DFT results

the reaction HCO* → CH* + O* on Si-terminated Mo3Si(110)
functional: r2SCAN+rVV10//rev-vdW-DF2
remark: the same calculation in rev-vdW-DF2 missed its lab check
forward barrier E$_a$,fwd, referenced to the adsorbed reactant: 0.34 eV

CH$_3$CC* → CH$_3$C* + C* on Ru(0001)
functional: optB88-vdW//rev-vdW-DF2
remark: the same calculation in rev-vdW-DF2 missed its lab check
forward barrier E$_a$,fwd, referenced to the adsorbed reactant: 0.95 eV

the reaction Ti(C6H6)2* → Ti(C6H6)* + C6H6* on Al-terminated Al3Ti(110)
functional: optB88-vdW//rev-vdW-DF2
remark: the same calculation in rev-vdW-DF2 missed its lab check; DFT didn't follow the whole path
forward barrier E$_a$,fwd, referenced to the adsorbed reactant: 0.83 eV
transition-state energy relative to the gas-phase reactant: -0.05 eV

elementary step CCCCC* + * → CCC* + C2* on Si-terminated CoSi$_2$(111)
functional: optB88-vdW//rev-vdW-DF2
remark: the same calculation in rev-vdW-DF2 missed its lab check; the surface itself rearranges
forward barrier E$_a$,fwd, referenced to the adsorbed reactant: 1.51 eV

the reaction Al(N(CH3)2)Br* → Al(N(CH3)2)* + Br* on Al-terminated Al3Ta(110)
functional: r2SCAN+rVV10//rev-vdW-DF2
remark: the same calculation in rev-vdW-DF2 missed its lab check; the top lies below the separated reactants or products
forward barrier E$_a$,fwd, referenced to the adsorbed reactant: 0.76 eV

splitting of surface-bound MoBr into adsorbed molybdenum and bromine atoms on Si-terminated Mo$_5$Si$_3$(110)
functional: optB88-vdW//rev-vdW-DF2
remark: the same calculation in rev-vdW-DF2 missed its lab check; the barrier may be too low, as DFT didn't follow the whole path
forward barrier E$_a$,fwd, referenced to the adsorbed reactant: 1.32 eV

surface reaction CNH$_2$_ads → NH$_2$_ads + C$_{ads}$ at the Hf/N-terminated (100) surface of HfN
functional: RPBE//rev-vdW-DF2
remark: the program warned about an electronic state
forward barrier E$_a$,fwd, referenced to the adsorbed reactant: 0.48 eV

reaction CoCp(CO)* → Co(CO)* + (Cp)* on Co/Si-terminated CoSi(100)
functional: rev-vdW-DF2
remark: this method missed its lab check
forward barrier E$_a$,fwd, referenced to the adsorbed reactant: 1.27 eV

decomposition step of surface-bound cyclic CH$_2$CH$_2$CH$_2$CH$_2$CH$_2$CH$_2$ to cyclic CH$_2$CH$_2$CH$_2$CH$_2$CH$_2$CH plus adsorbed H on Rh(211)
functional: r2SCAN+rVV10//rev-vdW-DF2
remark: the same calculation in rev-vdW-DF2 missed its lab check; the slab's lower magnetic state isn't used
forward barrier E$_a$,fwd, referenced to the adsorbed reactant: 0.41 eV
transition-state energy relative to the gas-phase reactant: -0.57 eV

dissociation of adsorbed Al(CH$_3$)Br into adsorbed Al(CH$_3$) and Br on Mo(110)
functional: RPBE//rev-vdW-DF2
remark: a bond is so stretched that an adsorbate may be little more than its pieces
forward barrier E$_a$,fwd, referenced to the adsorbed reactant: 0.00 eV

MoSi$_2$(10-11) surface reaction CH$_3$CCH* → CH$_2$CCH* + H* (hexagonal crystal structure, Si-terminated slab)
functional: rev-vdW-DF2
remark: this method missed its lab check
forward barrier E$_a$,fwd, referenced to the adsorbed reactant: 0.61 eV
transition-state energy relative to the gas-phase reactant: -2.01 eV

CHCHCHCHCH* dissociation into CHCHCCHCH* and H* on the Si-terminated C49-TiSi$_2$(021) surface (a < c < b)
functional: RPBE//rev-vdW-DF2
remark: the barrier may be too low, as DFT didn't follow the whole path
forward barrier E$_a$,fwd, referenced to the adsorbed reactant: 0.38 eV

reaction Ni(CH2CHCH2)(Cp)* → Ni(Cp)* + CH2CHCH2* on Ni(111)
functional: RPBE//rev-vdW-DF2
remark: the path may rise further; only an estimate, as no saddle converged; the reactant is unbound in this method, so this means little
forward barrier E$_a$,fwd, referenced to the adsorbed reactant: 0.54 eV

elementary step Ti(NH$_2$)Br$_3$* → Ti(NH$_2$)Br$_2$* + Br* at the N/Ti-terminated (100) surface of TiN
functional: optB88-vdW//rev-vdW-DF2
remark: the same calculation in rev-vdW-DF2 missed its lab check
forward barrier E$_a$,fwd, referenced to the adsorbed reactant: 0.90 eV

elementary step IrO(hfac)* → hfac* + IrO* over Ir(111), hfac: hexafluoroacetylacetonate
functional: optB88-vdW//rev-vdW-DF2
remark: the same calculation in rev-vdW-DF2 missed its lab check
forward barrier E$_a$,fwd, referenced to the adsorbed reactant: 0.44 eV

CH$_3$NH$_2$* → CH$_3$* + NH$_2$* on Si-terminated tetragonal WSi$_2$(112)
functional: r2SCAN+rVV10//rev-vdW-DF2
remark: the same calculation in rev-vdW-DF2 missed its lab check
forward barrier E$_a$,fwd, referenced to the adsorbed reactant: 1.74 eV
transition-state energy relative to the gas-phase reactant: 0.29 eV

surface reaction cyclo[CH(SiI$_3$)CHCHCHCH](ads) → Cp(ads) + SiI$_3$(ads) on Si-terminated MnP-type RhSi(011) (b < a < c setting)
functional: optB88-vdW//rev-vdW-DF2
remark: the same calculation in rev-vdW-DF2 missed its lab check; a reactant or product has no intact minimum
forward barrier E$_a$,fwd, referenced to the adsorbed reactant: 1.03 eV
transition-state energy relative to the gas-phase reactant: -0.94 eV

loss of one Cl atom from adsorbed AlH(CH$_3$)$_2$Cl to the surface, forming AlH(CH$_3$)$_2$* and Cl*, on Al-terminated CuAl$_2$(001) (θ phase)
functional: rev-vdW-DF2
remark: this method missed its lab check; an adsorbate has partly split
forward barrier E$_a$,fwd, referenced to the adsorbed reactant: 0.23 eV

the reaction SiH2Cl* → SiHCl* + H* on Si-terminated IrSi(011) (axes b < a < c)
functional: rev-vdW-DF2
remark: this method missed its lab check
forward barrier E$_a$,fwd, referenced to the adsorbed reactant: 0.25 eV

reaction Pt(MeCp)(CH3)* → Pt(CH3)* + (MeCp)* on Si-terminated PtSi(011) (axes b < a < c)
functional: RPBE//rev-vdW-DF2
remark: the saddle has no imaginary mode on a rigid slab
forward barrier E$_a$,fwd, referenced to the adsorbed reactant: 0.17 eV

RuF4* → RuF3* + F* on the Al-terminated RuAl(100) surface
functional: optB88-vdW//rev-vdW-DF2
remark: the same calculation in rev-vdW-DF2 missed its lab check; further bonds break past the saddle
forward barrier E$_a$,fwd, referenced to the adsorbed reactant: 0.61 eV

C$_2$H$_6$(a) → 2 CH$_3$(a) over the Al/Ir-terminated IrAl(110) facet
functional: optB88-vdW//rev-vdW-DF2
remark: the same calculation in rev-vdW-DF2 missed its lab check
forward barrier E$_a$,fwd, referenced to the adsorbed reactant: 2.92 eV
transition-state energy relative to the gas-phase reactant: 2.64 eV

the reaction cyclo[C(CH2CH3)(SiH)CHCHCHCH]* → cyclo[C(CH2CH3)(Si)CHCHCHCH]* + H* on Si-terminated NiSi2(111)
functional: rev-vdW-DF2
remark: this method missed its lab check
forward barrier E$_a$,fwd, referenced to the adsorbed reactant: 0.97 eV

SiF$_2$I$_2$(a) → SiF$_2$I(a) + I(a) on the Si-terminated (10-12) face of NbSi$_2$
functional: RPBE//rev-vdW-DF2
remark: the saddle is mainly another motion than the bond's breaking; the reactant is unbound in this method, so this means little
forward barrier E$_a$,fwd, referenced to the adsorbed reactant: 0.25 eV

dissociation of adsorbed Ru(CO)$_2$ into adsorbed Ru(CO) and adsorbed CO on the Ru/Si-terminated (110) surface of CsCl-type RuSi
functional: r2SCAN+rVV10//rev-vdW-DF2
remark: the same calculation in rev-vdW-DF2 missed its lab check
forward barrier E$_a$,fwd, referenced to the adsorbed reactant: 0.71 eV

the reaction SiHCl* → SiH* + Cl* on Ni/Si-terminated NiSi(111)
functional: r2SCAN+rVV10//rev-vdW-DF2
remark: the same calculation in rev-vdW-DF2 missed its lab check
forward barrier E$_a$,fwd, referenced to the adsorbed reactant: 0.24 eV

Rh(CH$_3$)(PF$_3$)$_2$(ads) → Rh(PF$_3$)$_2$(ads) + CH$_3$(ads) on mixed-terminated (Al/Rh) RhAl(110)
functional: optB88-vdW//rev-vdW-DF2
remark: the same calculation in rev-vdW-DF2 missed its lab check
forward barrier E$_a$,fwd, referenced to the adsorbed reactant: 0.15 eV

the reaction SiHOC(CH3)(CHC(CH3)(O))* → SiOC(CH3)(CHC(CH3)(O))* + H* on Cu(111)
functional: optB88-vdW//rev-vdW-DF2
remark: the same calculation in rev-vdW-DF2 missed its lab check
forward barrier E$_a$,fwd, referenced to the adsorbed reactant: 0.67 eV

reaction Ta(N(CH3)2)5(NH2)* → Ta(N(CH3)2)5(NH)* + H* on N-terminated ε-TaN(10-11)
functional: RPBE//rev-vdW-DF2
forward barrier E$_a$,fwd, referenced to the adsorbed reactant: 0.87 eV

dissociation of adsorbed CO$_2$ into adsorbed CO and O on Co(0001)
functional: optB88-vdW//rev-vdW-DF2
remark: the same calculation in rev-vdW-DF2 missed its lab check
forward barrier E$_a$,fwd, referenced to the adsorbed reactant: 0.27 eV
transition-state energy relative to the gas-phase reactant: 0.06 eV

dissociation of adsorbed BHBr into adsorbed BBr and H on W(110)
functional: r2SCAN+rVV10//rev-vdW-DF2
remark: the same calculation in rev-vdW-DF2 missed its lab check
forward barrier E$_a$,fwd, referenced to the adsorbed reactant: 0.29 eV

the reaction SiCl2I2* → SiCl2I* + I* on Si-terminated TiSi(210) (axes b < c < a)
functional: r2SCAN+rVV10//rev-vdW-DF2
remark: the same calculation in rev-vdW-DF2 missed its lab check; an adsorbate has partly split; the barrier may be too low, as DFT didn't follow the whole path; it probably has a faster way to split
forward barrier E$_a$,fwd, referenced to the adsorbed reactant: 0.04 eV